First-principles data

hydroxylated (-111) face of monoclinic-phase HfO2 bearing 2.3 terminal and 2.3 bridging OH groups per square nanometer, surface Hf atom (bonded to 6 O, and to O of the adsorbate; 2.0 Å below the adsorbate-free surface's top heavy atom) beside the adsorbed product of the step O-HfI3* + H2O → O-HfI2(OH)* + HI (earlier: HfI4 binds at O-H and loses I as HI), coverage 0.76 per nm² by r²SCAN ΔSCF on r²SCAN+rVV10 geometries (remark: its lab check passed, but had no case like this; the product may have lower forms; less sure for a transition metal in a compound) -> Hf 4f7/2 relative binding energy (substrate line set to zero) 0.09 eV, ΔBE_initial(Hf 4f7/2) vs. substrate peak 0.04 eV, relaxation contribution to the Hf 4f7/2 chemical shift with respect to the substrate peak 0.05 eV